Simulation summary

Calculations on interstitial hydrogen close to the interface of SiO2 with the (1-100) face of 4H-SiC (1.8 Å into the amorphous SiO2 from interface 2, bonded to 1 O at charge +1, bonded to 1 C at charge -1) with hybrid DFT (HSE06) (remark: one site in one model; the H stays a proton, with its electrons on the stack's own atoms; this method missed its lab check) yield an isotropic C-13 hyperfine coupling of the atom with the most spin (charge state 0) of 102.9 MHz.